First-principles data

1. Ge1 Sb2 Se2 Te2 in R3m, No. 160, neutral Te self-interstitial, 28-site supercell, all Δμ = 0 relative to the elemental phases: DFT-LDA (remark: doubtful: it includes the strain energy of another functional's geometry) formation energy E_f 1.14 eV
2. rock-salt TaC in Fm-3m, neutral H interstitial, 32-atom cell, Ta-rich: PET-OMat-S (machine-learned potential) formation energy E_f 1.99 eV
3. N2 W1 Zr1 in P-6m2, No. 187, neutral vacant N site (next to 3 W and 2 Zr), 32-site supercell, all Δμ = 0 relative to the elemental phases: PET-OMat-S (machine-learned potential) formation energy E_f 2.40 eV
4. LiNbO3-type magnesium metasilicate, neutral vacant Mg site, 40-site supercell, all Δμ = 0 relative to the elemental phases: r2SCAN meta-GGA formation energy E_f 8.96 eV